DFT results

At the r²SCAN+rVV10 on rescaled rev-vdW-DF2 geometries level, outward diffusion of F at the Mo(111) surface (the most weakly bound atom of an adsorbed layer of 5.8 F atoms/nm² (3 per cell), with the others left on the surface, from its most stable site 2.15 to 4.3 Å deep to that up to 2.15 Å deep) (remark: not checked against measurements) shows an overall barrier (without zero-point energy) of 0.34 eV. According to HSE06 hybrid DFT, Sr on Zr's site in monoclinic ZrO2 (P21/c) (net spin 1 μB at charge +1 and 0 μB at charge 0) (remark: the same atoms are lower as another defect; such barriers missed their lab check, and real ones can be far lower) has a classical capture barrier from the configuration-coordinate curves (electron capture at charge +1) of 2.00 eV. At the GGA-PBEsol level, the band of the Ge-Si stretch of SiH2 bonded to Cl and Ge (one mode per cell) at the reacting site after the step SiH2Cl2(g) → SiH2Cl* + Cl* (at two bonded surface atoms (bare Ge and bare Ge)) on otherwise H-passivated (110) surface of Si (A_cell = 1.3 nm²) (remark: the product may have lower forms) shows a mean length of the stretching bonds of 2.393 Å. According to rev-vdW-DF2, the band of the C-C stretch of CH bonded to two C and Hf (mixed with the bend of CH bonded to two C and Hf; the higher in wavenumber of 2 such; 4 modes per cell) at the reacting site before the step O-Hf(C5H5)2Cl* + H2O → O-Hf(C5H5)2(OH)* + HCl (earlier: HfCp2Cl2 binds at O-H and loses Cl as HCl) on α-cristobalite SiO2(101) with 4.9 single silanols per nm² (1.6 nm² cell) (remark: such values missed their lab check in r2SCAN+rVV10) has a harmonic wavenumber (intensity-weighted mean) of 1365 cm-1. At the PBEsol on HSE06 geometries level, a Mg substitutional on Si adjacent to a Ti substitutional on Si (Mg_Si–Ti_Si) in 4H-SiC (No. 186) (4H polytype, charge 0, spin 1, on the quasi-cubic site of Si and the quasi-cubic site of Si, about C1 symmetry, nucleus: Si with 4 C at 1.86 to 1.88 Å, 1.86 Å from the atom with the most spin) (remark: the ground state is unsure) shows a net spin on the atom (in its Voronoi cell) of 0.008 electrons. At the ωB97X-D3(BJ) level, the gas-phase proton-transfer reaction WF6 + HBr → WBrF5 + HF shows a W-F distance (reacting bond in the first reactant) of 1.84 Å, a W-F Mayer bond order (reacting bond in the first reactant) of 1.09, a Hirshfeld charge on the W in the first reactant of 0.99 e, a H-Br distance (reacting bond in the second reactant) of 1.42 Å and a H-Br Mayer bond order (reacting bond in the second reactant) of 0.99. According to r²SCAN+rVV10 on rev-vdW-DF2 geometries, an ordered monolayer of the phosphonic acid C18H39O3P (R-PO(OH)2 → RPO3* + H2, R = octadecyl) on clean rhodium (111) surface (Γ = 3.22 molecules nm⁻², 1/cell) (remark: not checked against measurements) has a reaction energy per molecule (from the uncoated surface and the gas, negative if favourable) of -2.48 eV and a work function of the uncoated surface of 5.25 eV. According to r²SCAN+rVV10, a C atom (in C6H5CoO; bonded to O and Co, and to Cu of the surface) of the adsorbed product of the step CoCp(CO)2 → Co(C5H5)(CO)* + CO* on bare Cu(111) surface (at a coverage of 1.14/nm²) (remark: not fully relaxed in its magnetic state; the product may have lower forms) has a bond length C-O of 1.17 Å, a bond length C-Co of 1.73 Å, a bond length C-Cu (to the surface) of 2.09 Å and a height above the adsorbate-free surface's top heavy atom of 2.1 Å. According to r²SCAN+rVV10, Hf0.5Zr0.5O2 with the monoclinic P21/c structure, Sr acceptors on 6.25% of the cation sublattice, O-site vacancies (3.12%) providing charge compensation (on a (001) polar-phase template at +2% epitaxial strain, in its own energetically favored orientation, one Hf15Zr15Sr2O62 quasirandom configuration) has a volume per cation site of 35.21 Å³ and a mean in-plane stress (positive if tensile) of -0.9 GPa. According to harmonic transition-state theory on optB88-vdW//rev-vdW-DF2, *CH2CN → *CHCN + *H on the Al/Ru-terminated RuAl(110) facet (remark: the same calculation in rev-vdW-DF2 missed its lab check on barriers) has a log10 of the forward rate constant in s⁻¹ (200 °C) of 4.5, a log10 of the forward rate constant in s⁻¹ (300 °C) of 6.0, a log10 of the forward rate constant in s⁻¹ (400 °C) of 7.1 and a log10 of the backward rate constant in s⁻¹ (300 °C, per site at unit coverages) of 7.3. At the rev-vdW-DF2 level, W_2 cluster on the clean m-WO3(001) surface (lowest total energy among the structures sampled, no cluster-surface reaction) (remark: the same calculation in r2SCAN+rVV10 missed its lab check; may include a change of the surface itself; an atom lies within the surface; rests on an intact structure that is metastable against reacting with the surface) shows a binding energy per atom against isolated adatoms (positive if bound) of -0.34 eV and an energy to detach one atom as an isolated adatom of -0.68 eV. At the HSE06 on r²SCAN+rVV10 geometries level, wurtzite AlN with B on 16.7% of the cation sites and Lu on 16.7% of the cation sites (stress-free, one quasi-random Al32B8Lu8N48 cell, uniform polarization reversal through the layered hexagonal structure) shows a theoretical band gap (at the transition state) of 3.33 eV. At the RPBE//rev-vdW-DF2 level, the H-transfer step from adsorbed SiHF2 to the Ir(100) surface, SiHF2* → SiF2* + H* (remark: the saddle is mainly another motion than the bond's breaking) shows an activation barrier from the adsorbed reactant of 0.01 eV. According to r²SCAN with semicore states, an O atom (bonded to 1 Ga and 3 Zn at 1.88 to 2.02 Å) in amorphous oxide of Ga and Zn in the atomic ratio 1:5 (melt-quench model no. 7, without defects) (remark: such values missed their lab check; a learned potential made the glass) has a quadrupole coupling C_Q of ¹⁷O of -3.34 MHz. According to r²SCAN+rVV10//rev-vdW-DF2, dissociation of adsorbed AlH(CH3)2 into Al(CH3)2* and H* on the Al/Ni-terminated (110) surface of NiAl at an EtCp precoverage of 3.0 nm⁻² (lateral cell area: 1.64 nm²) (remark: the same calculation in rev-vdW-DF2 missed its lab check on clean surfaces' barriers; the layer rearranges into a higher form than its reference, and a lower one may exist) has an activation barrier from the adsorbed reactant of 0.23 eV and a reverse activation barrier from the separately adsorbed products of 0.18 eV. According to PBEsol on HSE06 geometries, a N substitutional on O adjacent to an O vacancy (N_O–V_O) in cubic Y2O3 (charge 0, spin 1/2, about C1 symmetry, nucleus: N with 4 Y at 2.20 to 2.28 Å, part of the defect, 4.51 Å from the atom with the most spin) has an isotropic ¹⁴N hyperfine coupling a of 3.02 MHz, an axial ¹⁴N hyperfine coupling b (A∥ = a + 2b) of 1.00 MHz, a quadrupole coupling eQVzz/h of ¹⁴N of -0.56 MHz and a net spin on the atom (in its Voronoi cell) of 0.029 electrons. At the optB88-vdW on rev-vdW-DF2 geometries level, an ordered monolayer of the amine C8H19N (R-NH2 → RNH2*, R = octyl) on clean nickel (111) surface (Γ = 4.81 molecules nm⁻², 1/cell) (remark: this kind of calculation missed its lab check; such changes were mostly too negative; noisy by about 0.05 eV) shows a change in work function on coating of -3.10 eV. According to r²SCAN ΔSCF on r²SCAN+rVV10 geometries, a surface Hf atom (bonded to H and 6 O; 0.9 Å below the adsorbate-free surface's top heavy atom) beside intact adsorbed SiH(NMe2)3 on clean m-HfO2(-111) (at a coverage of 0.76/nm²) (remark: its lab check passed, but had no case like this; its calibration, in a metal, may not carry over; less sure for a transition metal in a compound) has a core-level Hf 4f7/2 binding energy (from the vacuum level of the adsorbate-free surface, calibrated to one measured line) of 21.24 eV. According to HSE06 on r²SCAN geometries, an O atom (bonded to 3 In and 1 Zn; 2.68 Å from the defect) at an O vacancy holding one H (charge -1; as H on metal; the missing O was bonded to 3 In; nearest metals In at 1.9 Å, In at 2.0 Å, In at 2.7 Å, Zn at 3.0 Å and Zn at 3.1 Å) in amorphous oxide of In and Zn in the atomic ratio 2:1 (remark: such values missed their lab check; a learned potential made the glass; it may ionize in a larger cell; metals trap two of the electrons, and in HSE06 such forms are almost never as stable as charge +1) has a quadrupole coupling C_Q of ¹⁷O of 1.70 MHz. At the B3LYP-D4/C-PCM level, the second intermediate in the cleavage of the Hf–O bond of the HfO2 cluster model Hf(OH)F2-OHf(OH)3 by HF2⁻ in aqueous solution (3 further explicit waters, etchant at 1 mol/L, a path on which the metal first binds the new group; at this point: with the bond whole and a new group other than water on the metal) shows a Hf-O distance (bond to the leaving group) of 2.192 Å. According to HISS, a Zr substitutional on Ga adjacent to a Ga vacancy (Zr_Ga–V_Ga) in monoclinic Ga2O3 (Ga sites with 4 O ligands, mean bond length 1.84 Å, and 4 O ligands, mean bond length 1.84 Å, net spin moment 1 μB when the charge is +1 and 2 μB when it is 0, metastable geometry at charge +1) (remark: it has rearranged away from the named sites; one charge is never the lowest (negative U); may be a broken-symmetry spin state; its two charges lie on unlike sites; from an extrapolated curve; such values missed their lab check) has a relaxation energy (charge +1, from the geometry of charge 0) of 1.35 eV and a Huang Rhys factor (charge +1, from the geometry of charge 0) of 39. At the HSE06 hybrid DFT level, interstitial F next to interstitial H in bixbyite In2O3 (Ia-3) (net spin 1 μB at charge +1 and 0 μB at charge 0) (remark: the host itself traps this carrier about as well) shows a transition level above valence band (+1/0) of 0.30 eV and a transition level below conduction band (+1/0) of 2.31 eV. At the r²SCAN on HSE06 geometries level, a F substitutional on O adjacent to a F substitutional on O (F_O–F_O) in α-quartz GeO2 (charge -1, spin 1/2, about C1 symmetry, nucleus: F with 1 Ge at 1.73 Å, part of the defect, 2.58 Å from the atom with the most spin) (remark: this charge is never the stable one) shows a net spin on the atom (in its Voronoi cell) of 0.042 electrons. At the PBEsol on r²SCAN geometries level, interstitial Fe (Fe_i) diffusion in IrO2 (iridium oxide) (No. 136) (remark: not checked against measurements) shows a migration barrier (along [001]) of 0.37 eV, a migration barrier (in all three dimensions) of 1.98 eV and a solution energy at the highest saddle (against bulk Fe) of 2.79 eV.